[r2SCAN+rVV10 with dielectric-dependent hybrid r2SCAN band edges] tetragonal AgInS2(110)/tetragonal AlGaAs2(100) [zincblende (110)] heterojunction (remark: not checked against measurements): ΔE_v (film relative to the substrate) = -0.89 eV, ΔE_c (film relative to the substrate) = -0.99 eV
[r2SCAN+rVV10] cubic Al(111) grown on monoclinic MnPS3(001) (remark: this method failed a lab check: work of separation): work of separation per unit area = 0.28 J/m^2
[HSE06 with spin–orbit coupling] junction between MgS0.5Se0.5 and GaAs, (110) orientation, at the in-plane lattice constant of GaAs (remark: this method failed a lab check: barrier for electrons): ΔE_c (second layer relative to the first layer) = -0.477 eV
[r2SCAN meta-GGA] Ni3Sn/amorphous Al2O3 gate stack (remark: a learned potential made the glass): work function Φ of the detached electrode = 4.379 eV, work of separation with slabs frozen at the interface geometry = 0.579 J/m^2